Computed values

Crystal	System	Theory	Remark	Log10 of the equilibrium fractional coverage by the intact molecule, ignoring reactions (250 °C)
amorphous SiO₂ surface with an OH density of 4.1 nm⁻²	tricarbonyl(trimethylenemethane)ruthenium adsorbed on a full inhibitor layer of trimethoxy(propyl)silane (bound by Si(nPr)(OMe)3 + H* → SiC5H13O2* + CH4O; 2.8 per nm²), A = 1.45 nm², P = 10 Pa	transition-state theory on rev-vdW-DF2//r2SCAN+rVV10	not checked against measurements; one patch of a glass that a learned potential made; the slab has a lower form; with estimated vibrations	-10.6
bare TiN(100)	(2,4-dimethylpentadienyl)(ethylcyclopentadienyl)ruthenium adsorbed on a full inhibitor layer of acetic acid (bound by AcOH → C2H3O2* + ½ H2; 5.6 per nm²), 1.78 nm² cell, gas at 10 Pa	transition-state theory on optB88-vdW//r2SCAN+rVV10	not checked against measurements; its electronic state is in doubt; with estimated vibrations	-8.6
amorphous HfO₂ surface with an OH density of 6.7 nm⁻²	tetrakis(dimethylamido)hafnium adsorbed on a full inhibitor layer of hexanethiol (bound by HexSH + OH* → C6H13S* + H2O; 4.2 per nm²), less one molecule per cell,, A = 1.19 nm², P = 10 Pa	transition-state theory on ωB97M-V//r2SCAN+rVV10	not checked against measurements; one patch of a glass that a learned potential made; the reference layer relaxed to a lower form; with estimated vibrations	-7.3
pristine Ru(0001)	tricarbonyl(trimethylenemethane)ruthenium adsorbed on a full inhibitor layer of 1,2,4-triazole (bound by triazole → C2H3N3*; 3.8 per nm²), A = 1.57 nm², P = 10 Pa	transition-state theory on rev-vdW-DF2//r2SCAN+rVV10	not checked against measurements; the adsorbed precursor has a lower state, perhaps behind a barrier; with estimated vibrations	-9.0